Simulation summary

Calculations on copper-site titanium (site 2 of 2) in kesterite ZnCu2GeTe4 (1-in-8 replacement) with optPBE-vdW (remark: doubtful: it includes the strain energy of another functional's geometry) yield a substitution energy E_sub of -0.27 eV. Calculations on a (010)-oriented slab of Al2GaN3 (≈14-Å-thick layer, film plane {110} in the underlying cubic frame, outermost Al exchanged for B) with HSE06 yield a calculated band gap of 3.20 eV. Calculations on cobalt-site lead in B2 CoTi (1-in-16 replacement) with PBEsol yield a substitution energy E_sub of 2.47 eV. With r2SCAN+D3(BJ), we obtain for SnWNbS6 (Cm) an average spacing between neighboring layers of 6.111 Å. Calculations on the (110) facet of Al2RhIr (Fm-3m) (8.4-Å-thick slab) with MACE-MPA-0 (machine-learned potential) yield a surface formation energy of 1.90 J m⁻². Calculations on the neutral cobalt vacancy (6-fold site) in Co7Hf4Ge3Si3 (R3m) (34-atom cell, chemical potentials of the pure elements) with PBEsol yield an E_f of 2.93 eV. Calculations on iridium-site gold in InIr2Sc (P4/mmm) (1-in-16 replacement) with HSE06 yield a substitution energy E_sub of 0.92 eV. Calculations on ZrSc4 (C2/m) with AM05 yield a density of states N(E) averaged over approximately E_F ± 0.4 eV of 1.585 states/eV per atom. With MACE-MPA-0 (machine-learned potential), we obtain for Ag3PtMg2O6 (C2/m) a bulk elastic modulus of 93 GPa. Calculations on the (001) surface of Ba2GeO4 (I4/mmm) (19.4 Å film) with HSE06 yield a mean nearest-neighbour distance of 2.142 Å, a distance between the top and bottom atomic planes of the slab of 16.74 Å and a minimum distance between any two atoms of 1.843 Å. Calculations on the (11-20) facet of AlAg6 (R-3) (11.3-Å-thick slab) with r2SCAN yield a density of states N(E) averaged over approximately E_F ± 0.2 eV of 0.302 states/eV per atom. Calculations on the (100) facet of PbAgSeF (P4/nmm) (8.2-Å-thick slab) with LDA (remark: doubtful: it includes the strain energy of another functional's geometry) yield a surface formation energy of 0.50 J m⁻². With r2SCAN+rVV10, we obtain for the (100) surface of La3Ni2N3P2 (I4/mmm) (5.7 Å film) a surface formation energy of 1.79 J m⁻². With PBEsol, we obtain for the (001) surface of HfMoGe (Pnma) (4.1 Å film) a calculated band gap of 0.00 eV. With PBEsol+SOC, we obtain for RhIrFeSc (F-43m) a net magnetic moment μ of 1.10 Bohr magnetons per atom. With optPBE-vdW, we obtain for a neutral Si vacancy (site 12 of 13) in Sn3Si13 (Cm) (48-atom cell, Si-rich) (remark: doubtful: it includes the strain energy of another functional's geometry) an E_f of 0.49 eV. Calculations on In6Y2La (P6/mmm) with HSE06 (remark: doubtful) yield a density of states N(E) averaged over approximately E_F ± 0.2 eV of 0.336 states/eV per atom. With r2SCAN, we obtain for the (001) facet of AlNaSe2 (C2/m) (11.3-Å-thick slab) a calculated minimum direct band gap of 3.247 eV. With PBEsol, we obtain for the (101) facet of scheelite zirconium orthogermanate (4.4-Å-thick slab) an ionization potential of 7.06 eV. Calculations on AgPt5Mg6 (P2/m) with BLYP (remark: doubtful: it includes the strain energy of another functional's geometry) yield a heat of formation of -0.89 eV atom⁻¹. With PBEsol, we obtain for Ti6CN3 (P2_1/m) a calculated band gap of 0.00 eV. Calculations on LaRhGe (C2/m) with TM (remark: doubtful: it includes the strain energy of another functional's geometry) yield a heat of formation of -0.86 eV atom⁻¹. Calculations on the (10-10) facet of Ga3RuSr2 (P6_3/mmc) (14.9-Å-thick slab) with BEEF-vdW (remark: doubtful: it includes the strain energy of another functional's geometry) yield a surface formation energy of 0.68 J m⁻². Calculations on selenium-site bismuth (3-fold site) in a sheet of SbSe2 (1-in-48 replacement) with mBEEF yield a M_tot per cell of 1 μB and a largest local magnetic moment (spin contribution) of 0.212 μB. Calculations on TaSrNO2 (Ima2) with LDA (remark: doubtful: it includes the strain energy of another functional's geometry) yield a heat of formation of -2.77 eV atom⁻¹. Calculations on Al4Ni2CoFeIr4Zr4 (I-42m) with PBEsol yield a calculated density of 10.34 g/cc, a mean nearest-neighbour distance of 2.674 Å, a lattice parameter a of 6.165 Å, a cell length c of 12.45 Å, an average nearest-neighbor distance around Co (CN = 8) of 2.678 Å and an average nearest-neighbor distance around Fe (CN = 8) of 2.671 Å. Calculations on the (100) surface of ZrRu2Si2 (I4/mmm) (6.1 Å film) with PBEsol yield a work function of 4.67 eV. With r2SCAN+SOC, we obtain for the (100) facet of Cu2AuSiS4 (I-42m) (10.7-Å-thick slab) a work function of 6.23 eV. Calculations on lanthanum-site zirconium in SnLaMg (P-62m) (1-in-9 replacement) with BEEF-vdW yield a density of states N(E) averaged over approximately E_F ± 0.4 eV of 0.787 states/eV per atom. Calculations on neutral interstitial hydrogen in BiCu3O4 (Pm-3n) (32-site supercell) with r2SCAN yield a maximum change in position of a host atom of 0.435 Å. Calculations on neutral interstitial hydrogen in antifluorite disodium selenide (24-site supercell) with PBEsol yield a calculated energy gap between occupied and unoccupied states of 0.186 eV. Calculations on Ni3Pt4W2 (C2/m) with PET-OMat-S (machine-learned potential) yield a bulk elastic modulus of 254 GPa.